DFT results

Ag₃CsS₂ (C2/m), p-type conduction by r2SCAN+SOC (remark: The undoped crystal's own electrons and holes change the coefficient by 10 μV/K or more up to 10¹⁸ per cm³ at 600 K and up to 10¹⁹ at 900 K, and the second set's often at heavier doping and lower temperature too. Those values, of which some even have their sign reversed, hang on the gap, and on giving electrons and holes the same relaxation time. r2SCAN usually makes a gap too narrow. HSE06 gives these bands a gap of 1.31 eV) -> 600 K Seebeck coefficient when doped to 1e+18 carriers per cubic centimeter 660 μV/K, 600 K Seebeck coefficient when doped to 1e+19 carriers per cubic centimeter 474 μV/K, 600 K Seebeck coefficient when doped to 1e+20 carriers per cubic centimeter 278 μV/K, 600 K Seebeck coefficient when doped to 1e+21 carriers per cubic centimeter 99 μV/K